{"compound": "amorphous Al53B40Si7 oxide", "method": "r2SCAN+rVV10", "remark": "a learned potential made the glass", "density [g/cm³]": 2.553, "Young's modulus [GPa]": 92.926, "mean coordination of the cations": 3.936, "mean bond length [Å]": 1.657, "formation energy [eV/atom]": -2.896}
{"compound": "a-W3B2", "method": "r2SCAN", "remark": "a learned potential made the glass", "density [g/cm³]": 15.7}
{"compound": "a-As-Te-Ge-Se (26 at.% Te, 24 at.% Ge and 20 at.% Se, balance As)", "method": "r2SCAN+rVV10", "remark": "a learned potential made the glass", "density [g/cm³]": 4.92}
{"compound": "amorphous Al50Si39Mg11 oxide", "method": "r2SCAN+rVV10", "remark": "a learned potential made the glass", "density [g/cm³]": 2.80}